Zr + Xe system (two neutral atoms in free space), lowest electronic state found, spin-unrestricted | scalar-relativistic r2SCAN | twice the total spin projection (2S_z) at 2.2 Å 4 | twice the total spin projection (2S_z) at 2.4 Å 4 | twice the total spin projection (2S_z) at 2.6 Å 4 | twice the total spin projection (2S_z) at 2.8 Å 4 | twice the total spin projection (2S_z) at 3 Å 4 | twice the total spin projection (2S_z) at 3.25 Å 4
Ca + Mn system (two neutral atoms in free space), lowest electronic state found, spin-unrestricted | scalar-relativistic CCSD(T) (remark: less sure, as one determinant describes the pair poorly; unlike r2SCAN's) | twice the total spin projection (2S_z) at 2.2 Å 5
C + Nb system (two neutral atoms in free space), lowest electronic state found, spin-unrestricted | scalar-relativistic MP2 (remark: unlike r2SCAN's) | twice the total spin projection (2S_z) at 0.45 Å 1 | twice the total spin projection (2S_z) at 0.5 Å 1
an isolated pair of neutral Ni and Cu atoms, lowest electronic state found, spin-unrestricted | scalar-relativistic MP2 (remark: unlike r2SCAN's) | twice the total spin projection (2S_z) at 0.9 Å 5
Mg + Rb system (two neutral atoms in free space), lowest electronic state found, spin-unrestricted | scalar-relativistic r2SCAN | twice the total spin projection (2S_z) at 0.5 Å 1 | twice the total spin projection (2S_z) at 0.6 Å 3 | twice the total spin projection (2S_z) at 0.7 Å 3 | twice the total spin projection (2S_z) at 0.8 Å 1 | twice the total spin projection (2S_z) at 0.9 Å 1 | twice the total spin projection (2S_z) at 1 Å 1
an isolated pair of neutral Ir atoms, lowest electronic state found, spin-unrestricted | scalar-relativistic Hartree-Fock (remark: unlike r2SCAN's) | twice the total spin projection (2S_z) at 2.2 Å 6
Br + Nb system (two neutral atoms in free space), lowest electronic state found, spin-unrestricted | scalar-relativistic PBE0 (remark: unlike r2SCAN's) | twice the total spin projection (2S_z) at 0.3 Å 2 | twice the total spin projection (2S_z) at 1.3 Å 2 | twice the total spin projection (2S_z) at 1.4 Å 2 | twice the total spin projection (2S_z) at 1.5 Å 2 | twice the total spin projection (2S_z) at 1.6 Å 2
He + Fe system (two neutral atoms in free space), lowest electronic state found, spin-unrestricted | scalar-relativistic CCSD(T) (remark: unlike r2SCAN's) | twice the total spin projection (2S_z) at 0.7 Å 2 | twice the total spin projection (2S_z) at 1.3 Å 2
V + Cr system (two neutral atoms in free space), lowest electronic state found, spin-unrestricted | scalar-relativistic r2SCAN | twice the total spin projection (2S_z) at 1.2 Å 1 | twice the total spin projection (2S_z) at 1.3 Å 1 | twice the total spin projection (2S_z) at 1.4 Å 1
Pd + Hg system (two neutral atoms in free space), lowest electronic state found, spin-unrestricted | scalar-relativistic LDA (remark: unlike r2SCAN's) | twice the total spin projection (2S_z) at 1 Å 0.00
In + Sb system (two neutral atoms in free space), lowest electronic state found, spin-unrestricted | scalar-relativistic r2SCAN | twice the total spin projection (2S_z) at 0.35 Å 0.00 | twice the total spin projection (2S_z) at 0.4 Å 0.00 | twice the total spin projection (2S_z) at 0.45 Å 0.00 | twice the total spin projection (2S_z) at 0.5 Å 2 | twice the total spin projection (2S_z) at 0.6 Å 2 | twice the total spin projection (2S_z) at 0.7 Å 2
Sb + Bi system (two neutral atoms in free space), lowest electronic state found, spin-unrestricted | scalar-relativistic r2SCAN (remark: spin-contaminated, so the true ground state's may differ) | twice the total spin projection (2S_z) at 0.9 Å 0.00
In + Xe system (two neutral atoms in free space), lowest electronic state found, spin-unrestricted | scalar-relativistic MP2 (remark: unlike r2SCAN's) | twice the total spin projection (2S_z) at 0.7 Å 1
Nb + Ir system (two neutral atoms in free space), lowest electronic state found, spin-unrestricted | scalar-relativistic Hartree-Fock (remark: unlike r2SCAN's) | twice the total spin projection (2S_z) at 0.35 Å 2 | twice the total spin projection (2S_z) at 0.8 Å 4 | twice the total spin projection (2S_z) at 1.2 Å 4
Si + W system (two neutral atoms in free space), lowest electronic state found, spin-unrestricted | scalar-relativistic Hartree-Fock (remark: unlike r2SCAN's) | twice the total spin projection (2S_z) at 0.45 Å 2 | twice the total spin projection (2S_z) at 1.2 Å 4 | twice the total spin projection (2S_z) at 2 Å 4
Sc + La system (two neutral atoms in free space), lowest electronic state found, spin-unrestricted | scalar-relativistic LDA (remark: unlike r2SCAN's) | twice the total spin projection (2S_z) at 0.6 Å 0.00 | twice the total spin projection (2S_z) at 1.8 Å 0.00 | twice the total spin projection (2S_z) at 2.4 Å 0.00
an isolated pair of neutral S and Cl atoms, lowest electronic state found, spin-unrestricted | scalar-relativistic r2SCAN | twice the total spin projection (2S_z) at 1.6 Å 1 | twice the total spin projection (2S_z) at 1.8 Å 1
Ti + Hf system (two neutral atoms in free space), lowest electronic state found, spin-unrestricted | scalar-relativistic PBE0 (remark: unlike r2SCAN's) | twice the total spin projection (2S_z) at 1.3 Å 2 | twice the total spin projection (2S_z) at 1.4 Å 2 | twice the total spin projection (2S_z) at 1.5 Å 2 | twice the total spin projection (2S_z) at 1.6 Å 2
Ga + Ag system (two neutral atoms in free space), lowest electronic state found, spin-unrestricted | scalar-relativistic r2SCAN | twice the total spin projection (2S_z) at 0.3 Å 2 | twice the total spin projection (2S_z) at 0.35 Å 0.00 | twice the total spin projection (2S_z) at 0.4 Å 0.00 | twice the total spin projection (2S_z) at 0.45 Å 0.00 | twice the total spin projection (2S_z) at 0.5 Å 2 | twice the total spin projection (2S_z) at 0.6 Å 2
N + W system (two neutral atoms in free space), lowest electronic state found, spin-unrestricted | scalar-relativistic r2SCAN | twice the total spin projection (2S_z) at 1.1 Å 3 | twice the total spin projection (2S_z) at 1.2 Å 3 | twice the total spin projection (2S_z) at 1.3 Å 3 | twice the total spin projection (2S_z) at 1.4 Å 3 | twice the total spin projection (2S_z) at 1.5 Å 3
Rb + Hg system (two neutral atoms in free space), lowest electronic state found, spin-unrestricted | scalar-relativistic r2SCAN | twice the total spin projection (2S_z) at 2.4 Å 1 | twice the total spin projection (2S_z) at 2.6 Å 1 | twice the total spin projection (2S_z) at 2.8 Å 1 | twice the total spin projection (2S_z) at 3 Å 1 | twice the total spin projection (2S_z) at 3.25 Å 1 | twice the total spin projection (2S_z) at 3.5 Å 1
Ar + Cd system (two neutral atoms in free space), lowest electronic state found, spin-unrestricted | scalar-relativistic r2SCAN (remark: the basis may hold a barely bound electron too tightly; spin-contaminated, so the true ground state's may differ) | twice the total spin projection (2S_z) at 0.45 Å 0.00
K + Rb system (two neutral atoms in free space), lowest electronic state found, spin-unrestricted | scalar-relativistic LDA (remark: unlike r2SCAN's) | twice the total spin projection (2S_z) at 0.4 Å 0.00 | twice the total spin projection (2S_z) at 1.1 Å 2
Si + Ge system (two neutral atoms in free space), lowest electronic state found, spin-unrestricted | scalar-relativistic r2SCAN | twice the total spin projection (2S_z) at 1.1 Å 0.00 | twice the total spin projection (2S_z) at 1.2 Å 0.00 | twice the total spin projection (2S_z) at 1.3 Å 0.00 | twice the total spin projection (2S_z) at 1.4 Å 0.00 | twice the total spin projection (2S_z) at 1.5 Å 0.00 | twice the total spin projection (2S_z) at 1.6 Å 0.00
an isolated pair of neutral N and Sc atoms, lowest electronic state found, spin-unrestricted | scalar-relativistic r2SCAN | twice the total spin projection (2S_z) at 1.4 Å 0.00
an isolated pair of neutral H and Lu atoms, lowest electronic state found, spin-unrestricted | scalar-relativistic LDA (remark: unlike r2SCAN's) | twice the total spin projection (2S_z) at 0.5 Å 0.00
He + Pt system (two neutral atoms in free space), lowest electronic state found, spin-unrestricted | scalar-relativistic r2SCAN | twice the total spin projection (2S_z) at 0.35 Å 0.00 | twice the total spin projection (2S_z) at 0.4 Å 0.00 | twice the total spin projection (2S_z) at 0.45 Å 0.00 | twice the total spin projection (2S_z) at 0.5 Å 0.00 | twice the total spin projection (2S_z) at 0.6 Å 0.00 | twice the total spin projection (2S_z) at 0.7 Å 0.00
Ni + La system (two neutral atoms in free space), lowest electronic state found, spin-unrestricted | scalar-relativistic Hartree-Fock (remark: unlike r2SCAN's) | twice the total spin projection (2S_z) at 0.45 Å 5 | twice the total spin projection (2S_z) at 0.6 Å 1 | twice the total spin projection (2S_z) at 2 Å 3
Sc + Nb system (two neutral atoms in free space), lowest electronic state found, spin-unrestricted | scalar-relativistic r2SCAN | twice the total spin projection (2S_z) at 0.3 Å 4 | twice the total spin projection (2S_z) at 0.35 Å 4 | twice the total spin projection (2S_z) at 0.4 Å 4 | twice the total spin projection (2S_z) at 0.45 Å 2 | twice the total spin projection (2S_z) at 0.5 Å 0.00 | twice the total spin projection (2S_z) at 0.6 Å 0.00
Ti + Au system (two neutral atoms in free space), lowest electronic state found, spin-unrestricted | scalar-relativistic r2SCAN | twice the total spin projection (2S_z) at 1.3 Å 3 | twice the total spin projection (2S_z) at 1.4 Å 3 | twice the total spin projection (2S_z) at 1.5 Å 3 | twice the total spin projection (2S_z) at 1.6 Å 3 | twice the total spin projection (2S_z) at 1.8 Å 3 | twice the total spin projection (2S_z) at 2 Å 3
an isolated pair of neutral B and Cd atoms, lowest electronic state found, spin-unrestricted | scalar-relativistic CCSD(T) (remark: unlike r2SCAN's) | twice the total spin projection (2S_z) at 0.35 Å 1 | twice the total spin projection (2S_z) at 0.5 Å 1 | twice the total spin projection (2S_z) at 0.9 Å 1 | twice the total spin projection (2S_z) at 1.5 Å 1 | twice the total spin projection (2S_z) at 1.6 Å 1
Be + Te system (two neutral atoms in free space), lowest electronic state found, spin-unrestricted | scalar-relativistic r2SCAN | twice the total spin projection (2S_z) at 0.9 Å 0.00 | twice the total spin projection (2S_z) at 1 Å 0.00 | twice the total spin projection (2S_z) at 1.1 Å 0.00 | twice the total spin projection (2S_z) at 1.2 Å 0.00 | twice the total spin projection (2S_z) at 1.3 Å 0.00 | twice the total spin projection (2S_z) at 1.4 Å 0.00